Computed values

Calculations on Mo3Rh (Pm-3n) (+1.5% biaxial strain in the (110) plane) with BEEF-vdW yield an electronic density of states near the Fermi level (within about 0.2 eV) of 1.394 states/eV per atom, a ΔE vs. the undeformed cell of 7.696 meV per atom and a mean in-plane normal stress in the tension-positive convention of 5.359 GPa.

Calculations on VRuMn2 (P4/mmm) with r2SCAN+SOC (remark: not the ground state; doubtful) yield an electronic density of states near the Fermi level (within about 0.2 eV) of 1.052 states/eV per atom, a largest single-site spin moment (m_max) of 2.597 μB and a largest magnitude of the atomic orbital moment μL of 0.021 μB.

With r²SCAN, we obtain for LaAgIn5 (P4/mmm) an electronic density of states near the Fermi level (within about 0.2 eV) of 0.412 states/eV per atom, a G_VRH of 24.15 GPa, a Young's modulus (Voigt–Reuss–Hill average) of 63.36 GPa, a stiffness matrix element C11 of 93.50 GPa, a stiffness matrix element C12 of 27.61 GPa and a stiffness matrix element C13 of 43.79 GPa.

With PBEsol+D3(BJ), we obtain for In2Sn7 (P-31m) an electronic density of states near the Fermi level (within about 0.2 eV) of 0.441 states/eV per atom.